clean Si(001)-(2×1) surface, band of the antisymmetric deformation of SiH3 bonded to Si (mixed with the scissor of SiH2 bonded to C and Si; 2 modes per cell) at the reacting site after the step Si2H6(g) → Si2H5* + H* (at the two atoms of one dimer (bare Si and bare C)), lateral cell size 2.4 nm² by DFT (PBEsol) (remark: the product may have lower forms) -> intensity-weighted ⟨ν̃_harm⟩ 862 cm^-1
the reaction cyclo[CH(SiH)CHCHCHCH]* → (Cp)* + SiH* on Ni/Si-terminated NiSi(010) (axes b < a < c) by optB88-vdW//rev-vdW-DF2 (remark: the same calculation in rev-vdW-DF2 missed its lab check) -> barrier height from the adsorbed reactant to the transition state 0.67 eV
amorphous HfO2 with 6.7 OH/nm², reaction O-H* + Hf(NMe2)4 → O-Hf(NMe2)3* + HNMe2 (Hf(NMe2)4 = tetrakis(dimethylamido)hafnium) at a full inhibitor layer of 2,2,6,6-tetramethyl-3,5-heptanedione (enol) (bound by Hthd + OH* → C11H19O2* + H2O; 1.7 per nm²), lateral cell area: 1.19 nm² by r²SCAN+rVV10 (remark: a surface atom is drawn up, over an unknown barrier; an unconfirmed saddle; one patch of a glass that a learned potential made) -> Bader charge of the reacting O atom at the transition state -1.33 e, Bader charge of the reacting H atom at the transition state 0.56 e, Bader charge of the reacting Hf atom at the transition state 2.49 e, Bader charge of the reacting N atom at the transition state -1.25 e
α-cristobalite SiO2(101) with 4.9 single silanols per nm², Hf atom (in C6H18HfN3; bonded to 3 N, and to 2 O of the surface) of the adsorbed product of the step O-Hf(NEtMe)3* + NH3 → O-Hf(NH2)(NEtMe)2* + HNEtMe (earlier: Hf(NEtMe)4 binds at O-H and loses NEtMe as HNEtMe), coverage 0.61 per nm² by HSE06 ΔSCF on r²SCAN+rVV10 geometries (remark: its lab check passed, but had no case like this; its calibration, in a metal, may not carry over; the product may have lower forms; less sure for a transition metal in a compound) -> BE(Hf 4f7/2) relative to E_vac of the surface prior to adsorption (single-line experimental calibration) 21.04 eV
CO adsorbed on Si-terminated hexagonal MoSi2(10-11) by detailed balance with unit sticking on optB88-vdW//rev-vdW-DF2 (remark: the same calculation in rev-vdW-DF2 missed its lab check on binding energies) -> log10 of the desorption rate constant in s⁻¹ at 200 °C 2.3, log10 of the desorption rate constant in s⁻¹ at 300 °C 4.6, log10 of the desorption rate constant in s⁻¹ at 400 °C 6.3
NH adsorbate on a fluorinated α-Al2O3(0001) slab, 15.3 bridging F atoms/nm², coverage 0.73 per nm², reacted: NHF (with F from the surface, on Al) by HSE06-D3//r²SCAN+rVV10 (remark: not checked against measurements; other products may be lower) -> reactive adsorption energy relative to the gas-phase molecule (negative = exothermic) -0.41 eV
HfO2 (polar orthorhombic Pca2₁) doped with Ba on 6.25% of the cation sublattice and charge-balanced by vacancies on 3.12% of O sites, fully relaxed, single Hf30Ba2O62 SQS by DFT (r2SCAN) (remark: not checked against measurements) -> unit-cell dimension a 5.295 angstrom, b 5.030 angstrom, c lattice parameter 5.121 angstrom
gaseous SiHI2⁺, singlet, cation of: diiodosilyl radical by ωB97X-D3(BJ) -> zero-point vibrational energy 0.284 eV
GaN (No. 186), brittle cleavage parallel to the (11-20) crystallographic plane, wurtzite-type, cleavage plane between layers spaced 1.59 Å apart, exposing gallium and nitrogen on each face by DFT (r2SCAN) (remark: on a k-mesh that may miss the band edges) -> calculated band gap at a rigid opening of 1.05 Å 1.72 eV, calculated band gap at a rigid opening of 1.4 Å 1.55 eV, calculated band gap at a rigid opening of 1.9 Å 1.41 eV, calculated band gap at a rigid opening of 2.6 Å 1.37 eV, calculated band gap at a rigid opening of 3.6 Å 1.42 eV
formation of [Bi(C2H6O7P2)(H2O)6]⁺ from [Bi(H2O)8]³⁺ and C2H6O7P2²⁻ in aqueous solution with release of 2 H2O, ligand, in any protonation state: 1-hydroxyethane-1,1-diphosphonate by ωB97M-V/SMD//B3LYP-D4 with 12 explicit outer waters (remark: this method missed its lab check; the method's mean absolute error on like measurements is 1.8 log units) -> log10 of the complex formation constant at 25 °C 9.9, standard reaction free energy ΔG° at 25 °C -56.7 kJ/mol
isolated Ar⁰–Xe⁰ atom pair, spin-polarized (unrestricted), lowest state found by scalar-relativistic MP2 (remark: unlike r2SCAN's) -> net unpaired electron count at an internuclear distance of 1.3 Å 0.00
CsCu4Se3 (No. 123), r2SCAN-relaxed structure by r²SCAN with spin–orbit coupling -> ⟨vF⟩ 2.93 ×10⁵ m/s
gas-phase protolysis Ni(CH2CHCH2)Cp + CH3OH → Ni(CH2CHCH2)(CH3O) + CpH by ωB97M-V//ωB97X-D3(BJ) (remark: this method missed its lab check on activation energies; the saddle lies below the separated products) -> activation enthalpy at 298 K relative to the separated reactants on the singlet surface 83.6 kJ/mol
gaseous Nb(OEt)3⁻, doublet, anion of: triethoxoniobium by B2GP-PLYP-D3(BJ)//ωB97X-D3(BJ) (remark: spin-contaminated; the ion is at best metastable) -> electronic energy difference E(quartet) − E(doublet) 0.10 eV
V_O in a-In-Zn-O (In:Zn = 2:1), sample average by HSE06 (relaxed in HSE06) + transition-state theory with r²SCAN prefactors (remark: a learned potential made the glass; not checked against measurements) -> log D (base 10, D in cm²/s) for the +2 charge state at 100 °C -16.0, log D (base 10, D in cm²/s) for the +2 charge state at 200 °C -12.8, log D (base 10, D in cm²/s) for the +2 charge state at 300 °C -10.7, log D (base 10, D in cm²/s) for the +2 charge state at 400 °C -9.2
the gas-phase insertion SiH2I2 + SiH2 → SiH3SiHI2 by ωB97X-D3(BJ) -> Si–H interatomic distance for the bond that reacts in the first reactant 1.48 angstrom, Mayer bond order (MBO) of the reactive Si–H bond in the first reactant 0.94, Si Hirshfeld charge (first reactant) 0.24 e
HfO2 on Al2O3 (both amorphous), O atom (bonded to 1 Al at 1.83 Å and 2 Hf at 2.09 to 2.13 Å; 2.8 Å from the defect's centre; 1.7 Å into the amorphous HfO2 from the interface) at an O vacancy (charge 0; 3.1 Å into the amorphous HfO2 from the interface) in a stack by r²SCAN ΔSCF on HSE06 geometries (remark: atoms' shifts narrowly missed their lab check; one small model of the interface) -> EB − ⟨EB⟩ for O 1s (average taken inside the amorphous HfO2 without the defect) 0.56 eV
H-transfer step from adsorbed CH3CH to the Ni(111) surface, CH3CH* → CH2CH* + H* by harmonic transition-state theory on optB88-vdW//rev-vdW-DF2 (remark: the same calculation in rev-vdW-DF2 missed its lab check on barriers) -> log10(k1/s⁻¹), forward step, T = 200 °C 7.2, log10(k1/s⁻¹), forward step, T = 300 °C 8.2, log10(k1/s⁻¹), forward step, T = 400 °C 8.9, log10 of the reverse rate coefficient in s⁻¹ per surface site at 300 °C, for unit coverages of the reacting species 7.7
gaseous PH2(SMe), name: (methanethiolato)phosphine by binary-encounter-Bethe (BEB) theory on Hartree-Fock orbitals with an ωB97M-V threshold (remark: not checked against measurements) -> maximum total EI cross section 11.0 Å², electron energy at the ionization cross section maximum 64 eV
the gas-phase dissociative ionization e⁻ + La(SMe)3 → La(SMe)2⁺ + SMe + 2 e⁻ by ωB97M-V//ωB97X-D3(BJ) (remark: not checked against measurements) -> 0 K thermochemical threshold energy 9.07 eV
In-Ga-O in the amorphous phase (In:Ga at. ratio 1:2), In atom (bonded to 6 O; 3.93 Å from the defect) at an O vacancy (charge 0; the missing O was bonded to 1 In and 2 Ga; nearest metals Ga at 1.6 Å, Ga at 1.7 Å, In at 2.2 Å, In at 3.3 Å and Ga at 3.5 Å) by LAK on r²SCAN geometries (remark: such values missed their lab check, which had only other elements; a learned potential made the glass) -> ¹¹⁵In C_Q -180 MHz
reaction of the OH⁻ anion with Si(OH)3–OSiF3 (model compound for SiO2) that cleaves the Si–O linkage in water, 3 added explicit waters, c(etchant) = 1 mol/L, along the associative path by ωB97M-V/SMD//B3LYP-D4 (remark: this method missed its lab check) -> electronic energy of the reactant complex relative to the isolated reactants -105.7 kJ/mol, ΔEel(separated reactants → TS1, Si–O formation + 2 H transfers) -54.7 kJ/mol, electronic energy of the intermediate adduct with respect to the isolated reactants -109.3 kJ/mol, relative electronic energy of TS2 (Si-O scission, separated reactants as zero) -96.0 kJ/mol, product complex (PC) electronic energy relative to infinitely separated reactants -126.2 kJ/mol
rutile TiO2 supercell (8 formula units) with 1 Er substituting for Ti and 1 F for O, lowest-energy configuration found, relaxed to zero stress, space group Cm, parent rutile axes with a ≤ b by PBEsol on r²SCAN+rVV10 geometries (remark: this method missed its lab check) -> a-axis high-frequency permittivity ε∞ 6.22, high-frequency dielectric constant along b 6.22, c-axis electronic dielectric constant 7.06
gas-phase reaction Mg(OMe)2 + H2O → Mg(OH)(OMe) + MeOH by r²SCAN-D4//PBE0-D3(BJ) (remark: not checked against measurements) -> enthalpy change of the reaction at 298 K 0.4 kJ/mol